Simulation summary

* orthorhombic O4 Pb1 Sr2 (Pbam): r²SCAN isochoric specific heat at 298 K 0.335 J/(g K)
* rhombohedral Ca1 Mg2 O6 W1 (R3): r²SCAN strongest Raman line 797 cm-1, strongest Raman line percent of area 37, strongest Raman line efficiency 220 ×10⁻⁹ per cm per sr, total Raman efficiency 610 ×10⁻⁹ per cm per sr, mean electronic permittivity 3.83
* Zr4GaC3 (P63/mmc): r²SCAN formation energy -0.9 eV per atom
* orthorhombic O4 Sn1 Te1 (Pnc2): r²SCAN refractive indices for light polarised (along a) 2.340, refractive indices for light polarised (along b) 2.344, refractive indices for light polarised (along c) 2.166